Computed values

| Formula | Symmetry | Theory | Formation energy [eV per atom] |
|---|---|---|---|
| GaSnI4 | C2/m | r2SCAN | -0.55 |